Q: What does DFT-PBEsol give for Co at the Σ7 (321) symmetric tilt boundary with a [-111] tilt axis in fcc rhodium (solute coverage 1.23 atoms/nm²) (remark: the same calculation in r2SCAN missed its lab check)?
A: The ΔE_seg of the lowest-energy segregation site vs. the most stable bulk Rh site (negative = favourable) is -0.33 eV.